First-principles data

Q: What does r2SCAN give for a (011)-oriented surface of Cd₁₅PbGe₈Si₈P₃₂ (P1, triclinic)?
A: The surface formation energy is 0.72 J/m^2.

Q: What does DD-RSH-CAM with spin-orbit coupling give for chalcopyrite CdSiAs₂?
A: The calculated bandgap energy is 1.55 eV.
In the lab, it shows a band gap of 1.51 eV (chalcopyrite).

Q: What does r2SCAN give for a (011)-oriented surface of ZrW₂O₆ (P2₁/c, monoclinic)?
A: The surface formation energy is 2.01 J/m^2.

Q: What does HSE06 give for Sr₂Ta₂O₇ (Cmc2₁, orthorhombic)?
A: The calculated bandgap energy is 4.50 eV.
In the lab, Sr2Ta2O7 (Cmcm) shows a band gap of 4.5 eV.

Task: estimate the DD-r2SCANH with spin-orbit coupling result for wurtzite-derived Mg₂SbN₃ (Cmc2₁, orthorhombic).
Answer: calculated bandgap energy 3.36 eV

Q: What does r2SCAN give for a (001)-oriented surface of 2H Cu₃Al martensite?
A: The r2SCAN energy change on adsorption of CO₂ without dissociation is -0.12 eV.

Q: What does the study of a defect (r2SCAN+rVV10, against HSE06's band edges, with one trapped carrier's self-interaction removed) give for Te on I's site in SnGe2I6 (Fdd2)?
A: The energy of formation of the defect with the Fermi energy at the gap centre, in the growth limit that favours it is -0.24 eV.

Task: estimate the r2SCAN result for a (0001)-oriented surface of BaTb₂Ir₆ (P-3m1, trigonal) (another cut).
Answer: surface formation energy 0.77 J/m^2

Q: What does r2SCAN give for Ba₈O(O₂)₇ (C2/m, monoclinic)?
A: The density is 5.66 g cm⁻³, the energy relative to competing phases is 4 meV/atom and the atomisation energy per atom is 4.70 eV/atom.

Task: estimate the r2SCAN result for Mg₄As₂Te (I-4m2, tetragonal).
Answer: K_0 46 GPa

Q: What does G₀W₀@r2SCAN give for Ag3Ge5P6 (I-43m) (start: r²SCAN)?
A: The lowest direct QP gap from one-shot GW starting from r2SCAN is 0.92 eV and the offset of the smallest direct gap above the band gap in G0W0 starting from r2SCAN is 0.03 eV.
When it is measured, the band gap is 0.76 eV (single crystal, p-type).

Q: What does r2SCAN give for marcasite-type CoN₂ (remark: the magnetic order is undecided)?
A: The net spin moment is 0.20 μB per atom.

Task: estimate the PBEsol result for a (001)-oriented surface of Nb₃RuPtB₄ (Pmmn, orthorhombic).
Answer: surface formation energy 2.53 J/m^2

Task: estimate the r2SCAN result for 15R-ZnS (R3m, rhombohedral).
Answer: calculated bandgap energy 2.76 eV
When ZnS (β, F-43m) is measured, the band gap is 3.6 eV (0 K).

Task: estimate the r2SCAN result for a (110)-oriented surface of Sc₅Pd₉ZnSn₄ (I-4, tetragonal).
Answer: surface formation energy 1.29 J/m^2

Task: estimate the r2SCAN result for Sr3Sc4O9 (R3).
Answer: K_0 133 GPa

Task: estimate the r2SCAN, of the electrons alone, at long wavelengths result for melilite-type Pb₂ZnSi₂O₇.
Answer: linear birefringence 0.039 and index of refraction 1.933

Task: estimate the r2SCAN+rVV10 result for Ca₁₅Mg₆Sb₄As₂S₁₂ (C2/m, monoclinic).
Answer: formation energy from the elements -1.82 eV/atom

Task: estimate the r2SCAN result for Lu₂TaSnC₂ (P6₃/mmc, hexagonal).
Answer: formation energy from the elements -0.77 eV/atom

Q: What does a learned potential, on a structure that the potential relaxed and DFT didn't give for HgHfO₃ (R-3, rhombohedral)?
A: The V_MLIP (MLIP-relaxed geometry, not DFT-relaxed) is 13.40 A^3/atom, the energy of formation ΔE_f from a machine-learned interatomic potential at the geometry optimized with that potential rather than DFT is -2.417 eV/atom and the ML-potential decomposition energy (negative if stable, structure relaxed by the potential and not by DFT) is 109 meV/atom.

Q: What does r2SCAN give for a (110)-oriented surface of Be₁₉Sn₃Ge₂₀P₃₈ (P2, monoclinic) (remark: may be polar)?
A: The surface formation energy is 1.08 J/m^2.

Task: estimate the r2SCAN result for BaNb2O6 (Fd-3m).
Answer: formation energy from the elements -2.98 eV/atom

Task: estimate the r2SCAN result for RbSc₆N₃S₄ (P-3m1, trigonal).
Answer: net spin moment 0.00 μB per atom

Q: What does r2SCAN+rVV10 give for a (110)-oriented surface of SnGe₂O₆ (P4₂/mnm, tetragonal)?
A: The surface formation energy is 1.38 J/m^2.